1. NiO10Te2V2 [No. 2]: r²SCAN+U mean phonon frequency (Ni) 204 cm-1, mean phonon frequency (V) 362 cm-1, mean phonon frequency (Te) 179 cm-1, mean phonon frequency (O) 445 cm-1
2. C15 Cu2Mg: DFT-r2SCAN plasma energy 7.7 eV, root mean square Fermi speed 0.93 ×10⁶ m/s, coupling weighted logarithmic mean phonon energy 17 meV, coupling weighted root mean square phonon energy 20 meV, lambda times mean square phonon energy 100 meV², phonon energy below which half of lambda lies 18 meV
3. CrF6Ni [No. 148], 600 K: r²SCAN+U frequency below which heat is carried (50%) 72 cm-1, frequency below which heat is carried (90%) 202 cm-1
4. Na2NiO2 [Cmc21], at 600 K: r²SCAN+U lattice thermal conductivity 4.6 W/(m K), isotopically pure lattice thermal conductivity 4.7 W/(m K), lattice thermal conductivity in 100 nm grains 4.2 W/(m K), lattice thermal diffusivity 1.4 mm²/s, isochoric heat capacity 3.37 MJ/(m³ K), heat capacity weighted anharmonic linewidth percent of frequency 4.8